DFT results

At the r2SCAN+rVV10 level, the (110) facet of cubic Zr$_2$WPd (Fm$\bar{3}$m, #225) shows an electron work function of 4.27 eV.